Calculated properties

According to HSE06-D3(BJ), the band of the symmetric N-C stretch of CH3 bonded to N (one mode per cell) at the reacting site after the step SiMe3(NMe2) → SiMe3* + NMe2* on bare MgO(100) (1.4 nm² cell) (remark: not checked against measurements; the product may have lower forms) has an IR intensity per cell with the field normal to the surface of 8.5 km/mol. According to PBEsol, the band of the rock of CH3 bonded to Si (mixed with the antisymmetric Si-C stretch of CH3 bonded to Si; the 2nd highest in wavenumber of 3 such; 2 modes per cell) at the reacting site after the step N-H* + SiMe3(NMe2) → N-SiMe3* + HNMe2 on aminated monoclinic HfO₂(001) with 3.8 bridging NH₂ and 3.8 bridging OH per nm² (cell area 1.1 nm²) (remark: not checked against measurements; the product may have lower forms) has an IR intensity per cell with the field normal to the surface of 0.9 km/mol. At the PBEsol level, the band of the symmetric N-H stretch of NH2 bonded to Si (2 modes per cell) at the reacting site before the step N-H* + Hf(NMe2)4 → N-Hf(NMe2)3* + HNMe2 on a-Si₃N₄ surface model with NH₂ and NH terminations (areal densities of 4.3 and 4.3 nm⁻², respectively) (cell area 1.2 nm²) (remark: not checked against measurements; one small patch, and a learned potential made the glass) shows an IR intensity per cell with the field normal to the surface of 3.3 km/mol. According to rev-vdW-DF2, the band of the rock of CH3 bonded to Si (the highest in wavenumber of 3 such; 3 modes per cell) at the reacting site before the step O-SiMe3* + AlMe3 → O-AlMe2* + SiMe4 (earlier: SiMe3(NMe2) binds at O-H and loses NMe2 as HNMe2) on OH-terminated α-cristobalite SiO₂(101) with 4.9 single Si-OH groups per nm² (cell area 1.6 nm²) (remark: not checked against measurements) has an IR intensity per cell with the field normal to the surface of 24 km/mol.